Calculated properties

C10H24Cu2N4O8 in No. 2, at a pressure of 8 GPa by LDA+U (remark: not the ground state; doubtful) => harmonic mean of the directional hole effective masses 1.905 m_e